## Mn2CoNiP2 (#31)
MACE-MPA-0 (machine-learned potential) results
shear modulus (Hill average): 90.42 GPa
Young's modulus (Hill average): 220.2 GPa
Poisson's ratio (Hill average): 0.218
longitudinal speed of sound in a polycrystal: 5.953 km/s
transverse speed of sound in a polycrystal: 3.576 km/s
elastic Debye temperature: 524.3 K

## In3AsP2 (Cc)
GFN1-xTB (tight binding) results
shear modulus (Hill average): 21.36 GPa
Young's modulus (Hill average): 57.53 GPa
highest zone-centre vibration of the computed cell: 341.7 cm⁻¹
Poisson's ratio (Hill average): 0.347
Vickers hardness (empirical estimate): 3.225 GPa
longitudinal speed of sound in a polycrystal: 4.295 km/s

## WMoSi4 (#12)
PET-MAD-S 1.6 (machine-learned potential) results
shear modulus (Hill average): 176.1 GPa
Young's modulus (Hill average): 406.6 GPa

## Cd3HgTe4 (#215)
PBE+D3 results
shear modulus (Hill average): 12.27 GPa
Young's modulus (Hill average): 33.36 GPa
energy of mixing from CdTe and HgTe in the F-43m structure: 3.546 meV/atom
Poisson's ratio (Hill average): 0.359
longitudinal speed of sound in a polycrystal: 3.010 km/s
transverse speed of sound in a polycrystal: 1.411 km/s

## Pt2Cd3InZn2 (I4mm)
PET-MAD-S 1.6 (machine-learned potential) results
shear modulus (Hill average): 21.64 GPa
Young's modulus (Hill average): 60.58 GPa
highest zone-centre vibration of the computed cell: 201.2 cm⁻¹
energy of mixing from PtCd2Zn and PtIn2Zn in the P4/mmm structure: -18.57 meV/atom
Poisson's ratio (Hill average): 0.400
longitudinal speed of sound in a polycrystal: 3.362 km/s

## TiTaSi2 (#187)
PET-OMAD-S (machine-learned potential) results
shear modulus (Hill average): 72.48 GPa
Young's modulus (Hill average): 189.2 GPa
elastic constant C11: 203.7 GPa
elastic constant C12: 152.4 GPa
elastic constant C13: 94.13 GPa
elastic constant C33: 385.9 GPa

## InGa2As3 (I-4m2)
PET-MAD-S 1.6 (machine-learned potential) results
shear modulus (Hill average): 34.62 GPa
Young's modulus (Hill average): 87.02 GPa
Poisson's ratio (Hill average): 0.257
longitudinal speed of sound in a polycrystal: 4.434 km/s
transverse speed of sound in a polycrystal: 2.537 km/s
elastic Debye temperature: 288.4 K

## Al2Ga3BN6 (#156)
PET-OMat-S (machine-learned potential) results
shear modulus (Hill average): 128.0 GPa
Young's modulus (Hill average): 315.1 GPa
elastic constant C11: 396.8 GPa
elastic constant C12: 112.3 GPa
elastic constant C13: 78.35 GPa
elastic constant C33: 427.5 GPa